Simulation summary

amorphous In-Ga oxide (In:Ga = 1:1), Ga atom (bonded to 4 O; 2.88 Å from the defect) at an O vacancy with one H 3.3 Å away (charge -1; as H on metal; the missing O was bonded to 1 In and 2 Ga; the metals nearest to the vacant site are In at 1.5 Å, Ga at 1.7 Å, Ga at 2.7 Å, Ga at 3.5 Å and In at 3.7 Å) by r2SCAN (remark: not checked against measurements; a learned potential made the glass; metals trap two of the electrons, and in HSE06 such forms are almost never as stable as charge +1; without the cell's charged background, about 0.2 eV higher per unit of positive charge; with the core hole its sign may differ) → Ga 1s binding energy shift in the initial-state approximation, relative to the Ga mean in the pristine film 0.10 eV, change in the atom's initial-state Ga 1s binding energy on introducing the defect -0.04 eV
amorphous Ga-Zn-O with Ga:Zn = 5:1, Ga atom (bonded to 5 O; 3.04 Å from the defect) at an O vacancy holding two H (charge +2; as one H on metal and a hydroxyl; the missing O was bonded to 3 Ga; nearest metals Ga at 1.6 Å, Ga at 2.6 Å, Ga at 3.0 Å, Ga at 3.3 Å and Ga at 3.3 Å) by r2SCAN (remark: not checked against measurements; a learned potential made the glass; without the cell's charged background, about 0.2 eV higher per unit of positive charge; with the core hole its sign may differ) → Ga 1s binding energy shift in the initial-state approximation, relative to the Ga mean in the pristine film -0.07 eV, change in the atom's initial-state Ga 1s binding energy on introducing the defect 0.08 eV
a-In–Ga–Zn–O with cation ratio In:Ga:Zn = 2:3:1, Ga atom (bonded to 4 O; 3.59 Å from the defect) at interstitial H (charge +1; as a hydroxyl; nearest metals Ga at 2.6 Å, In at 2.7 Å, In at 2.7 Å, Zn at 3.2 Å and Ga at 3.2 Å) by r2SCAN (remark: not checked against measurements; a learned potential made the glass; includes a lasting rearrangement of the glass; without the cell's charged background, about 0.2 eV higher per unit of positive charge; with the core hole its sign may differ) → Ga 1s binding energy shift in the initial-state approximation, relative to the Ga mean in the pristine film 0.07 eV, change in the atom's initial-state Ga 1s binding energy on introducing the defect 0.09 eV
amorphous Ga-Zn-O with Ga:Zn = 1:1, Ga atom (bonded to 4 O; 3.24 Å from the defect) at an O vacancy holding one H (charge +1; as H on metal; the missing O was bonded to 1 Ga and 2 Zn; nearest metals Zn at 2.0 Å, Ga at 2.1 Å, Zn at 2.3 Å, Ga at 2.9 Å and Ga at 3.2 Å) by r2SCAN (remark: not checked against measurements; a learned potential made the glass; without the cell's charged background, about 0.2 eV higher per unit of positive charge; with the core hole its sign may differ) → Ga 1s binding energy shift in the initial-state approximation, relative to the Ga mean in the pristine film 0.08 eV, change in the atom's initial-state Ga 1s binding energy on introducing the defect 0.06 eV
amorphous Ga-Zn-O with Ga:Zn = 2:1, Ga atom (bonded to 5 O; to 4 O without the defect; 3.92 Å from the defect) at an O vacancy with one H 2.5 Å away (charge -1; as H on metal; the missing O was bonded to 2 Ga and 2 Zn; the metals nearest to the vacant site are Zn at 1.6 Å, Ga at 2.1 Å, Ga at 2.2 Å, Zn at 2.4 Å and Ga at 3.6 Å) by r2SCAN (remark: not checked against measurements; a learned potential made the glass; metals trap two of the electrons; without the cell's charged background, about 0.2 eV higher per unit of positive charge; with the core hole its sign may differ) → Ga 1s binding energy shift in the initial-state approximation, relative to the Ga mean in the pristine film 0.33 eV, change in the atom's initial-state Ga 1s binding energy on introducing the defect -0.24 eV
a-In–Ga–Zn–O with cation ratio In:Ga:Zn = 1:4:1, Ga atom (bonded to 5 O; 3.72 Å from the defect) at an O vacancy with one H 2.6 Å away (charge -1; as H on metal; the missing O was bonded to 1 In and 2 Ga; the metals nearest to the vacant site are Ga at 1.4 Å, In at 1.9 Å, Ga at 2.1 Å, Zn at 3.1 Å and Ga at 3.4 Å) by r2SCAN (remark: not checked against measurements; a learned potential made the glass; metals trap two of the electrons, and in HSE06 such forms are almost never as stable as charge +1; without the cell's charged background, about 0.2 eV higher per unit of positive charge; with the core hole its sign may differ) → Ga 1s binding energy shift in the initial-state approximation, relative to the Ga mean in the pristine film -0.22 eV, change in the atom's initial-state Ga 1s binding energy on introducing the defect 0.03 eV
amorphous In-Ga-O with In:Ga = 1:5, Ga atom (bonded to 4 O; 2.29 Å from the defect) at interstitial H (charge -1; as H on metal; nearest metals Ga at 1.6 Å, Ga at 2.3 Å, Ga at 2.4 Å, Ga at 2.9 Å and In at 3.2 Å) by r2SCAN (remark: not checked against measurements; a learned potential made the glass; usually not the lowest form at this charge; without the cell's charged background, about 0.2 eV higher per unit of positive charge; with the core hole its sign may differ) → Ga 1s binding energy shift in the initial-state approximation, relative to the Ga mean in the pristine film 0.21 eV, change in the atom's initial-state Ga 1s binding energy on introducing the defect 0.36 eV
a-In–Ga–Zn–O with cation ratio In:Ga:Zn = 1:2:1, Ga atom (bonded to 5 O; 3.72 Å from the defect) at an O vacancy holding one H (charge -1; as H on metal; the missing O was bonded to 1 In and 2 Zn; nearest metals Zn at 1.7 Å, Zn at 1.9 Å, In at 2.3 Å, Ga at 3.3 Å and Ga at 3.7 Å) by r2SCAN (remark: not checked against measurements; a learned potential made the glass; metals trap two of the electrons, and in HSE06 such forms are almost never as stable as charge +1; without the cell's charged background, about 0.2 eV higher per unit of positive charge; with the core hole its sign may differ) → Ga 1s binding energy shift in the initial-state approximation, relative to the Ga mean in the pristine film 0.11 eV, change in the atom's initial-state Ga 1s binding energy on introducing the defect 0.19 eV